Calculated properties

Crystal; System; Theory; Remark; Surface stress along the cell's 5.09 Å edge (positive if tensile) [N/m]; Surface stress perpendicular to the cell's 5.09 Å edge (positive if tensile) [N/m]; Magnitude of the shear surface stress along the cell's 5.09 Å edge [N/m]
free-standing (001) slab of monoclinic (P21/c) HfO2 with 6 cation layers; with 4 H2O taken up on each face per 26 Å² cell; r2SCAN+rVV10; not checked against measurements; -0.55; 0.35; 0.19